Calculated properties

We ran ωB97M-V/C-PCM//B3LYP-D4 on the aqueous cleavage of the Si-N bond of Si(NHSiH3)2(OH)-NHSiH3 (a cluster model of silicon nitride) by water (helped by ethylenediamine) (3 further explicit waters, etchant at 1 mol/L, associative path) (remark: this method missed its lab check; ωB97M-V's Si-N barriers are far below those from measured etch rates) and found that its Gibbs free energy barrier at 25 °C (largest rise from the reactants or any preceding minimum) is 67.8 kJ mol⁻¹ and its base-10 logarithm of the per-bond Eyring rate in s⁻¹ at 25 °C and an etchant concentration of 1 mol L⁻¹ is 0.9.
When the aqueous etching reaction in which HF acts with ethanoic acid to split the Si–N bond of Si(NH₂)₂(OH)-NHSiH₃ (a model cluster for Si3N4) (microsolvated by 3 additional H2O, c(preassociated etchant) = 1 mol/L, associative path) is calculated with ωB97M-V/SMD//B3LYP-D4 (remark: this method missed its lab check; probably overstates the barrier, as another protonated group would leave first; a lower path may exist; ωB97M-V's Si-N barriers are far below those from measured etch rates), the activation free energy at 25 °C (largest rise from the reactants or any earlier minimum, on or off the pathway) is 70.3 kJ mol⁻¹ and the log10 of the per-bond transition state theory rate in s⁻¹ at 25 °C with 1 M preformed etchant complex is 0.5.
When the aqueous oxidation of the Si-C bond of Si(OSiH3)3-CH3 (a cluster model of a low-k organosilicate) by H2O2 with F⁻ (3 additional explicit water molecules, 1 M preassociated etchant, stepwise oxidation) is calculated with ωB97M-V/SMD//B3LYP-D4 (remark: this method missed its lab check), the Gibbs free energy barrier at 25 °C (largest rise from the reactants or any preceding minimum) is 157.9 kJ mol⁻¹ and the log10 of the per-bond transition state theory rate in s⁻¹ at 25 °C with 1 M preformed etchant complex is -14.9.
When rupture of the silicon–carbon bond of the low-k organosilicate model compound Si(CH₃)₂(OH)-CH₃ by the OH⁻ anion in an aqueous medium (3 additional explicit water molecules, 1 M etchant, direct pathway without adduct formation) is calculated with PBE0-D3(BJ)/SMD//B3LYP-D4 (remark: this method missed its lab check; B3LYP-D4 and ωB97M-V disagree, so the saddle may be misplaced), the Gibbs free energy barrier at 25 °C (largest rise from the reactants or any preceding minimum) is 155.4 kJ mol⁻¹ and the base-10 logarithm of the per-bond Eyring rate in s⁻¹ at 25 °C and an etchant concentration of 1 mol L⁻¹ is -14.4.
When the breaking of the Y-O bond in a cluster model of Y₂O₃, YCl₂(H₂O)-OY(OH)₂(H₂O), on reaction with F⁻ in the aqueous phase (3 additional explicit water molecules, 1 M etchant, pathway in which the metal first binds the incoming group) is calculated with PBE0-D3(BJ)/SMD//B3LYP-D4 (remark: this method missed its lab check; the metal has fewer neighbors than in many solids, so may react far more easily than its film; the metal may hold too few waters; ωB97M-V's barriers on metals are below measured ones; forms with a further bridge, which can be much lower, were left out), the Gibbs free energy barrier at 25 °C (largest rise from the reactants or any preceding minimum) is 42.0 kJ mol⁻¹ and the base-10 logarithm of the per-bond Eyring rate in s⁻¹ at 25 °C and an etchant concentration of 1 mol L⁻¹ is 5.4.
When Ge–O bond cleavage in Ge(OH)₃-OGe(OH)₃ (GeO₂ cluster model) by acetic acid in aqueous solution (3 extra explicit H2O, [etchant] = 1 M, associative pathway) is calculated with PBE0-D3(BJ)/SMD//B3LYP-D4 (remark: this method missed its lab check), the Gibbs free energy barrier at 25 °C (largest rise from the reactants or any preceding minimum) is 42.9 kJ mol⁻¹ and the base-10 logarithm of the per-bond Eyring rate in s⁻¹ at 25 °C and an etchant concentration of 1 mol L⁻¹ is 5.3.
When the hydrolytic cleavage of Ge–H by liquid water in the Ge(SiH₃)(OH)₂–H cluster representing SiGe (in neat water with 3 additional explicit waters, associative route) is calculated with ωB97M-V/SMD//B3LYP-D4 (remark: this method missed its lab check; ωB97M-V's barriers for Ge and SiGe are far above those from measured etch rates), the Gibbs free energy barrier at 25 °C (largest rise from the reactants or any preceding minimum) is 141.9 kJ mol⁻¹ and the base-10 logarithm of the per-bond Eyring rate (s⁻¹) in neat water at 25 °C is -12.1.
When the aqueous cleavage of the Si-N bond of Si(NHSiH3)(OH)2-NHSiH3 (a cluster model of silicon nitride) by HF (3 further explicit waters, etchant at 1 mol/L, an alternative to the lowest path found, associative path) is calculated with ωB97M-V/C-PCM//B3LYP-D4 (remark: this method missed its lab check; ωB97M-V's Si-N barriers are far below those from measured etch rates), the Gibbs free energy barrier at 25 °C (largest rise from the reactants or any preceding minimum) is 60.8 kJ mol⁻¹.
We ran LC-ωPBE-D3(BJ)/SMD//B3LYP-D4 on the aqueous cleavage of the Si-O bond of Si(OSiH3)2(CH3)-OSiH3 (a cluster model of a low-k organosilicate) by F⁻ with NH4⁺ (3 further explicit waters, etchant at 1 mol/L, its parts already together, an alternative to the lowest path found, associative path) (remark: this method missed its lab check) and found that its Gibbs free energy barrier at 25 °C (largest rise from the reactants or any preceding minimum) is 89.8 kJ mol⁻¹.
When the reaction of Si(OH)₃-OH with NH₃ in water that breaks the Si-O bond (3 extra explicit H2O, [etchant] = 1 M, associative pathway) is calculated with ωB97M-V/SMD//B3LYP-D4 (remark: this method missed its lab check), the Gibbs free energy barrier at 25 °C (largest rise from the reactants or any preceding minimum) is 110.5 kJ mol⁻¹, the base-10 logarithm of the per-bond Eyring rate in s⁻¹ at 25 °C and an etchant concentration of 1 mol L⁻¹ is -6.6 and the log_10 of the second-order transition-state theory rate constant per bond in M⁻¹ s⁻¹ (25 °C, dilute limit) is -6.6.
We ran ωB97M-V/C-PCM//B3LYP-D4 on the aqueous cleavage of the Si-O bond of Si(OH)2-O in the ring Si(OH)2O(SiH2O) (a cluster model of strained SiO2) by H3PO4 (3 further explicit waters, etchant at 1 mol/L, an alternative to the lowest path found, associative path) (remark: this method missed its lab check) and found that its Gibbs free energy barrier at 25 °C (largest rise from the reactants or any preceding minimum) is 52.4 kJ mol⁻¹.
When wet-chemical scission of the organosilicate low-k model compound Si(OSiH₃)₂(CH₃)–OSiH₃ at its Si–O bond by HF combined with H₃PO₄ in aqueous medium (microsolvated by 3 additional H2O, c(preassociated etchant) = 1 mol/L, associative path) is calculated with ωB97M-V/SMD//B3LYP-D4 (remark: this method missed its lab check), the Gibbs free energy barrier at 25 °C (largest rise from the reactants or any preceding minimum) is 74.4 kJ mol⁻¹ and the log10 of the per-bond transition state theory rate in s⁻¹ at 25 °C with 1 M preformed etchant complex is -0.2.
We ran LC-ωPBE-D3(BJ)/SMD//B3LYP-D4 on the aqueous cleavage of the Si-O bond of Si((CH2)3NH2)(OH)2-OSiH3 (a cluster model of a low-k film or a silane's monolayer) by water (in pure water, 3 extra waters treated explicitly, associative pathway other than the most favorable one found) (remark: this method missed its lab check) and found that its Gibbs free energy barrier at 25 °C (largest rise from the reactants or any preceding minimum) is 69.3 kJ mol⁻¹.
When the aqueous oxidation of the Si-H bond of Si(OSiH3)(SiH3)2-H (a cluster model of silicon's native oxide) by peracetic acid (3 further explicit waters, etchant at 1 mol/L, multistep oxidation) is calculated with ωB97M-V/C-PCM//B3LYP-D4 (remark: this method missed its lab check), the Gibbs free energy barrier at 25 °C (largest rise from the reactants or any preceding minimum) is 118.5 kJ mol⁻¹ and the base-10 logarithm of the per-bond Eyring rate in s⁻¹ at 25 °C and an etchant concentration of 1 mol L⁻¹ is -8.0.
When the aqueous reaction Si(NHSiH₃)(NH₂)₂-NHSiH₃ + HF + H₃O⁺ (Si–N cleavage, silicon nitride cluster model) (microsolvated by 3 additional H2O, c(preassociated etchant) = 1 mol/L, associative path) is calculated with ωB97M-V/C-PCM//B3LYP-D4 (remark: this method missed its lab check; probably overstates the barrier, as another protonated group would leave first; ωB97M-V's Si-N barriers are far below those from measured etch rates), the Gibbs free energy barrier at 25 °C (largest rise from the reactants or any preceding minimum) is 60.6 kJ mol⁻¹ and the log10 of the per-bond transition state theory rate in s⁻¹ at 25 °C with 1 M preformed etchant complex is 2.2.
When the solution-phase oxidation by HO₂⁻ of the Ge–Si linkage in GeH(GeH₃)₂–SiH₃ (a cluster mimicking SiGe, with water as solvent) (3 extra explicit H2O, [etchant] = 1 M, multistep oxidation pathway) is calculated with PBE0-D3(BJ)/SMD//B3LYP-D4 (remark: this method missed its lab check; ωB97M-V's barriers for Ge and SiGe are far above those from measured etch rates), the Gibbs free energy barrier at 25 °C (largest rise from the reactants or any preceding minimum) is 50.6 kJ mol⁻¹ and the base-10 logarithm of the per-bond Eyring rate in s⁻¹ at 25 °C and an etchant concentration of 1 mol L⁻¹ is 3.9.
When the aqueous oxidation of the Si-H bond of Si(NH2)3-H (a cluster model of hydrogen-rich nitride or polysilazane) by H2O2 (3 further explicit waters, etchant at 1 mol/L, an alternative to the lowest path found, multistep oxidation) is calculated with DLPNO-CCSD(T)/CBS//B3LYP-D4 plus ωB97M-V/SMD solvation (remark: this method missed its lab check; the vibrations don't confirm a saddle), the Gibbs free energy barrier at 25 °C (largest rise from the reactants or any preceding minimum) is 65.3 kJ mol⁻¹.
When the aqueous cleavage of the Ge-H bond of GeH(GeH3)2-H (a cluster model of germanium) by water (helped by NH3) (3 additional explicit water molecules, 1 M etchant, direct pathway without adduct formation) is calculated with PBE0-D3(BJ)/SMD//B3LYP-D4 (remark: this method missed its lab check; ωB97M-V's barriers for Ge and SiGe are far above those from measured etch rates), the Gibbs free energy barrier at 25 °C (largest rise from the reactants or any preceding minimum) is 137.4 kJ mol⁻¹ and the base-10 logarithm of the per-bond Eyring rate in s⁻¹ at 25 °C and an etchant concentration of 1 mol L⁻¹ is -11.3.
We ran ωB97M-V/C-PCM//B3LYP-D4 on aqueous-phase Ge–H bond cleavage by H2O in a GeH(GeH₃)₂–H cluster representing germanium (model with 6 extra explicit waters, reacting directly in pure water without forming an adduct) (remark: this method missed its lab check; ωB97M-V's barriers for Ge and SiGe are far above those from measured etch rates) and found that its Gibbs free energy barrier at 25 °C (largest rise from the reactants or any preceding minimum) is 208.4 kJ mol⁻¹ and its base-10 logarithm of the per-bond Eyring rate (s⁻¹) in neat water at 25 °C is -23.7.
When Ge-Ge bond cleavage in GeH(GeH₃)F-GeH₃ (a cluster model of germanium) by OH⁻ in aqueous solution (3 extra explicit H2O, [etchant] = 1 M, associative pathway) is calculated with r2SCAN-D4/SMD//B3LYP-D4 (remark: this method missed its lab check; ωB97M-V's barriers for Ge and SiGe are far above those from measured etch rates), the Gibbs free energy barrier at 25 °C (largest rise from the reactants or any preceding minimum) is 69.3 kJ mol⁻¹ and the base-10 logarithm of the per-bond Eyring rate in s⁻¹ at 25 °C and an etchant concentration of 1 mol L⁻¹ is 0.6.
We ran LC-ωPBE-D3(BJ)/SMD//B3LYP-D4 on Si–O scission by HF₂⁻(aq) in Si(OH)₃-OPO(OH)₂ (PSG cluster model) (3 extra explicit H2O, [etchant] = 1 M, associative pathway) (remark: this method missed its lab check) and found that its Gibbs free energy barrier at 25 °C (largest rise from the reactants or any preceding minimum) is 30.8 kJ mol⁻¹ and its base-10 logarithm of the per-bond Eyring rate in s⁻¹ at 25 °C and an etchant concentration of 1 mol L⁻¹ is 7.4.
When the aqueous oxidation of the Si-H bond of Si(SiH3)3-H (a cluster model of silicon) by H2O2 with H3O⁺ (1 mol dm⁻³ preassociated etchant, 3 further water molecules treated explicitly, oxidation in one elementary step) is calculated with LC-ωPBE-D3(BJ)/SMD//B3LYP-D4 (remark: this method missed its lab check), the Gibbs free energy barrier at 25 °C (largest rise from the reactants or any preceding minimum) is 160.8 kJ mol⁻¹ and the log10 of the per-bond transition state theory rate in s⁻¹ at 25 °C with 1 M preformed etchant complex is -15.4.
When the aqueous cleavage of the Si-Si bond of Si(BH3⁻)(SiH3)(OH)-SiH3 (a cluster model of silicon with boron) by F⁻ (3 additional explicit water molecules, 1 M etchant, direct pathway without adduct formation) is calculated with PBE0-D3(BJ)/SMD//B3LYP-D4 (remark: this method missed its lab check; continuum solvation is poor at so high a charge), the Gibbs free energy barrier at 25 °C (largest rise from the reactants or any preceding minimum) is 91.5 kJ mol⁻¹ and the base-10 logarithm of the per-bond Eyring rate in s⁻¹ at 25 °C and an etchant concentration of 1 mol L⁻¹ is -3.2.
We ran LC-ωPBE-D3(BJ)/SMD//B3LYP-D4 on the aqueous cleavage of the Si-O bond of Si(OPO(OH)2)(OSiH3)2-OSiH3 (a cluster model of SiO2) by HF (3 extra explicit H2O, [etchant] = 1 M, associative pathway) (remark: this method missed its lab check) and found that its Gibbs free energy barrier at 25 °C (largest rise from the reactants or any preceding minimum) is 39.4 kJ mol⁻¹ and its base-10 logarithm of the per-bond Eyring rate in s⁻¹ at 25 °C and an etchant concentration of 1 mol L⁻¹ is 5.9.
We ran ωB97M-V/SMD//B3LYP-D4 on aqueous-phase scission of the germanium–silicon bond in GeH(SiH₃)F-SiH₃ (a molecular model for SiGe) by the OH⁻ ion (3 extra explicit H2O, [etchant] = 1 M, associative pathway) (remark: this method missed its lab check; rough, as its top isn't a saddle; a lower path may exist; ωB97M-V's barriers for Ge and SiGe are far above those from measured etch rates) and found that its Gibbs free energy barrier at 25 °C (largest rise from the reactants or any preceding minimum) is 153.4 kJ mol⁻¹, its base-10 logarithm of the per-bond Eyring rate in s⁻¹ at 25 °C and an etchant concentration of 1 mol L⁻¹ is -14.1 and its log_10 of the second-order transition-state theory rate constant per bond in M⁻¹ s⁻¹ (25 °C, dilute limit) is -12.2.
When rupture of the silicon–oxygen bond of the low-k organosilicate model compound Si(OSiH₃)(CH₃)₂-OSiH₃ by the OH⁻ anion in an aqueous medium (3 extra explicit H2O, [etchant] = 1 M, associative pathway) is calculated with ωB97M-V/C-PCM//B3LYP-D4 (remark: this method missed its lab check), the Gibbs free energy barrier at 25 °C (largest rise from the reactants or any preceding minimum) is 60.7 kJ mol⁻¹ and the base-10 logarithm of the per-bond Eyring rate in s⁻¹ at 25 °C and an etchant concentration of 1 mol L⁻¹ is 2.2.
When aqueous-phase scission of the germanium–silicon bond in GeH₃-SiH₃ (a molecular model for SiGe) by the OH⁻ ion (3 additional explicit water molecules, 1 M etchant, direct pathway without adduct formation) is calculated with r2SCAN-D4/SMD//B3LYP-D4 (remark: this method missed its lab check; ωB97M-V's barriers for Ge and SiGe are far above those from measured etch rates), the Gibbs free energy barrier at 25 °C (largest rise from the reactants or any preceding minimum) is 115.6 kJ mol⁻¹ and the base-10 logarithm of the per-bond Eyring rate in s⁻¹ at 25 °C and an etchant concentration of 1 mol L⁻¹ is -7.5.
When the breaking of the Al-N bond in a cluster model of AlN, Al(OH)₂(H₂O)-NHAl(OH)₂(H₂O), on reaction with F⁻ in the aqueous phase (3 additional explicit water molecules, 1 M etchant, pathway in which the metal first binds the incoming group) is calculated with DLPNO-CCSD(T)/CBS//B3LYP-D4 plus ωB97M-V/SMD solvation (remark: this method missed its lab check; the metal has fewer neighbors than in many solids, so may react far more easily than its film; the metal may hold too few waters; ωB97M-V's barriers on metals are below measured ones; forms with a further bridge, which can be much lower, were left out), the Gibbs free energy barrier at 25 °C (largest rise from the reactants or any preceding minimum) is 55.0 kJ mol⁻¹ and the base-10 logarithm of the per-bond Eyring rate in s⁻¹ at 25 °C and an etchant concentration of 1 mol L⁻¹ is 3.1.
We ran ωB97M-V/SMD//B3LYP-D4 on the aqueous cleavage of the In-O bond of [In(OH)3-OSi(OH)3]⁻ (a cluster model of a silicate of In) by OH⁻ (3 further explicit waters, etchant at 1 mol/L, hydrolysis) (remark: this method missed its lab check; continuum solvation is poor at so high a charge; the metal has fewer neighbors than in many solids, so may react far more easily than its film; the metal may hold too few waters; ωB97M-V's barriers on metals are below measured ones; forms with a further bridge, which can be much lower, were left out) and found that its Gibbs free energy barrier at 25 °C (largest rise from the reactants or any preceding minimum) is 33.9 kJ mol⁻¹ and its base-10 logarithm of the per-bond Eyring rate in s⁻¹ at 25 °C and an etchant concentration of 1 mol L⁻¹ is 6.9.
When the aqueous cleavage of the Si-O bond of Si(OH)3-OSi(OH)3 (a cluster model of SiO2) by acid hydrolysis with H3O⁺ (2 further explicit waters, etchant at 1 mol/L, associative path) is calculated with PBE0-D3(BJ)/SMD//B3LYP-D4 (remark: this method missed its lab check; probably too high, as the hydronium must stay beside the bond), the Gibbs free energy barrier at 25 °C (largest rise from the reactants or any preceding minimum) is 85.4 kJ mol⁻¹ and the base-10 logarithm of the per-bond Eyring rate in s⁻¹ at 25 °C and an etchant concentration of 1 mol L⁻¹ is -2.2.
When the reaction in water of the HF₂⁻ anion with the silicon nitride model compound Si(NH₂)₂F-NHSiH₃ to break the Si–N bond (no further explicit waters, etchant at 1 mol/L, associative path) is calculated with r2SCAN-D4/SMD//B3LYP-D4 (remark: this method missed its lab check; probably overstates the barrier, as another protonated group would leave first; with so few waters the separated reactants lie too high, so the etchant seems too reactive; ωB97M-V's Si-N barriers are far below those from measured etch rates), the activation free energy at 25 °C (largest rise from the reactants or any earlier minimum, on or off the pathway) is 55.3 kJ mol⁻¹ and the base-10 logarithm of the per-bond Eyring rate in s⁻¹ at 25 °C and an etchant concentration of 1 mol L⁻¹ is 3.1.
We ran PBE0-D3(BJ)/SMD//B3LYP-D4 on the breaking of the Ge-Si bond in a cluster model of SiGe, Ge(GeH₃)(SiH₃)(OH)-SiH₃, on reaction with F⁻ in the aqueous phase (3 additional explicit water molecules, 1 M etchant, direct pathway without adduct formation) (remark: this method missed its lab check; rough, as its top isn't a saddle; ωB97M-V's barriers for Ge and SiGe are far above those from measured etch rates) and found that its Gibbs free energy barrier at 25 °C (largest rise from the reactants or any preceding minimum) is 145.9 kJ mol⁻¹ and its base-10 logarithm of the per-bond Eyring rate in s⁻¹ at 25 °C and an etchant concentration of 1 mol L⁻¹ is -12.8.